First-principles data

- tetragonal CuBa2Tl2O6: DFT (PBE) (remark: doubtful) DOS near EF (about ±0.4 eV) 0.122 states/eV per atom, spin polarization ratio near the Fermi energy -7.22 %
- Ti8Al4CN3 in P-3m1: r2SCAN meta-GGA DOS near EF (about ±0.4 eV) 0.422 states/eV per atom
- NbTi3Si8 in Cm, no. 8: DFT (PBE) DOS near EF (about ±0.4 eV) 0.351 states/eV per atom
- Sn4SSe4Te3 in Pm, on the lattice of Mo4SSe4Te3: DFT-LDA DOS near EF (about ±0.4 eV) 0.374 states/eV per atom
- m-Ni4B3, -3% (100) biaxial strain: DFT (PBEsol) DOS near EF (about ±0.4 eV) 0.443 states/eV per atom
- Co6GeSi5 in Pmm2, no. 25: DFT (PBEsol) DOS near EF (about ±0.4 eV) 0.697 states/eV per atom, spin polarization ratio near the Fermi energy -5.19 %, maximum site-projected spin moment 0.413 Bohr magnetons
- NbMg14Ca in P-6m2, no. 187: DFT (PBE) DOS near EF (about ±0.4 eV) 0.614 states/eV per atom
- RbAgCuBr4 in P42/mmc, +2% biaxial strain in the (100) plane, other dimensions held: r2SCAN+D3(BJ) DOS near EF (about ±0.4 eV) 0.186 states/eV per atom
- Pd7Pt2Fe2Mn in Pmm2, no. 25: DFT (PBE) DOS near EF (about ±0.4 eV) 0.902 states/eV per atom, spin polarization ratio near the Fermi energy -26.10 %, maximum site-projected spin moment 3.864 Bohr magnetons
- NiCo3Si8 in Cmmm, no. 65: DFT (PBE) DOS near EF (about ±0.4 eV) 0.258 states/eV per atom
- PtRh5B6 in R32, no. 155, under biaxial strain of +1% in the (0001) plane, other dimensions fixed: DFT (PBE) DOS near EF (about ±0.4 eV) 0.245 states/eV per atom
- rock-salt VO in Fm-3m, +3% biaxial strain in the (110) plane: AM05 DOS near EF (about ±0.4 eV) 0.748 states/eV per atom, maximum site-projected spin moment 1.651 Bohr magnetons